Calculated properties

* NbLa2BaN4 (Cmcm): DFT-r2SCAN formation energy -1.3 eV/atom
* Zn4Pt2Ni (R-3m): DFT-r2SCAN formation energy -0.4 eV/atom
* RuNi8Se8 (Fm-3m): DFT-r2SCAN formation energy -0.3 eV/atom
* ZnLi2SiSe4 (I-4): DFT-r2SCAN formation energy -1.0 eV/atom